When a freestanding nanowire (growth direction [001], diameter 0.76 nm) of dinickel silicide (Ni₂Si) (Pnma, #62) (30 atoms per unit cell, composition Ni₂₀Si₁₀, T = 300 K, transport along the wire axis) is calculated with PBEsol on rescaled r2SCAN geometries (remark: not checked against measurements), the ballistic conductance for a Fermi level shift of -0.2 eV is 2.89 G₀, the ballistic conductance for a Fermi level shift of -0.1 eV is 3.09 G₀, the ballistic conductance for a Fermi level shift of +0.1 eV is 2.99 G₀ and the ballistic conductance for a Fermi level shift of +0.2 eV is 3.39 G₀.
When a freestanding nanowire (growth direction [111], diameter 0.42 nm) of tantalum(III) nitride (TaN) (Fm3̄m, #225) (10 atoms per unit cell, composition Ta₅N₅, T = 300 K, transport along the wire axis) is calculated with PBEsol + non-self-consistent spin-orbit coupling on rescaled r2SCAN geometries (remark: not checked against measurements; gapped, so only thermal carriers conduct and the value is very unsure), the ballistic conductance is 0.0012 G₀, the ballistic conductance normalised to cross-sectional area is 0.0007 ×10¹⁵ S/m², the specific ballistic conductance (G/A) divided by its bulk value is 0.0004 and the conductivity ratio σ/σ_bulk assuming equal, constant relaxation times is 0.0001.
We ran PBEsol on rescaled r2SCAN geometries on a freestanding nanowire (growth direction [110], diameter 1.01 nm) of Al1 Sc1 (Pm3̄m, #221) (20 atoms per unit cell, composition Al₁₀Sc₁₀, T = 300 K, transport along the wire axis) (remark: not checked against measurements) and found that its ballistic conductance for a Fermi level shift of -0.2 eV is 1.42 G₀, its ballistic conductance for a Fermi level shift of -0.1 eV is 3.26 G₀, its ballistic conductance for a Fermi level shift of +0.1 eV is 3.13 G₀ and its ballistic conductance for a Fermi level shift of +0.2 eV is 3.45 G₀.
We ran RPBE on rescaled r2SCAN geometries on a freestanding nanowire (growth direction [110], diameter 0.46 nm) of diplatinum silicide (Pt₂Si) (I4/mmm, #139) (6 atoms per unit cell, composition Pt₄Si₂, T = 300 K, transport along the wire axis) (remark: not checked against measurements; partly reconstructed from the ideal cut) and found that its ballistic conductance is 2.02 G₀, its ballistic conductance normalised to cross-sectional area is 0.920 ×10¹⁵ S/m², its specific ballistic conductance (G/A) divided by its bulk value is 1.73 and its conductivity ratio σ/σ_bulk assuming equal, constant relaxation times is 2.07.
When a freestanding nanowire (growth direction [010], diameter 0.57 nm) of palladium monosilicide (PdSi) (Pnma, #62) (6 atoms per unit cell, composition Pd₃Si₃, T = 300 K, transport along the wire axis) is calculated with PBEsol on rescaled r2SCAN geometries (remark: not checked against measurements), the ballistic conductance for a Fermi level shift of -0.2 eV is 2.76 G₀, the ballistic conductance for a Fermi level shift of -0.1 eV is 1.98 G₀, the ballistic conductance for a Fermi level shift of +0.1 eV is 2.78 G₀ and the ballistic conductance for a Fermi level shift of +0.2 eV is 2.99 G₀.
When a freestanding nanowire (growth direction [010], diameter 0.77 nm) of Al1 Cu3 (Pmmn, #59) (20-atom periodic unit of composition Al₅Cu₁₅, a shorter than b, T = 300 K, axial transport) is calculated with r2SCAN (remark: not checked against measurements), the ballistic conductance for a Fermi level shift of -0.2 eV is 5.57 G₀, the ballistic conductance for a Fermi level shift of -0.1 eV is 5.36 G₀, the ballistic conductance for a Fermi level shift of +0.1 eV is 6.07 G₀ and the ballistic conductance for a Fermi level shift of +0.2 eV is 6.40 G₀.
We ran RPBE on rescaled r2SCAN geometries on a freestanding nanowire (growth direction [111], diameter 1.31 nm) of metallic silver (Ag) (Fm3̄m, #225) (55 atoms/cell, 300 K, I ∥ wire axis) (remark: not checked against measurements) and found that its ballistic conductance for a Fermi level shift of -0.2 eV is 9.16 G₀ and its ballistic conductance for a Fermi level shift of +0.1 eV is 10.8 G₀.
We ran PBEsol on rescaled r2SCAN geometries on a free-standing 0.81 nm diameter [100] nanowire of IrSi (Pnma) (20 atoms per repeat, as Ir10Si10, 300 K, current along the wire) (remark: not checked against measurements; partly reconstructed from the ideal cut; gapped, so only thermal carriers conduct and the value is very unsure) and found that its ballistic conductance is 0.784 G₀, its ballistic conductance normalised to cross-sectional area is 0.120 ×10¹⁵ S/m², its specific ballistic conductance (G/A) divided by its bulk value is 0.598 and its conductivity ratio σ/σ_bulk assuming equal, constant relaxation times is 0.493.